Calculations on a Si dangling bond (backed by two Si and one O) near the interface of HfSiO4 on Si(001) (0.6 Å into the Si from interface 2, the lower (001) face of Si against HfSiO4, total charge +1, reaction: Si-H → bare Si + H in a nearby bond) with HISS (remark: one path at one site in one model; the same calculation in HSE06 missed its lab check) yield a saddle-point energy vs. neutral passivated site plus a hole at EV of Si of 2.30 eV.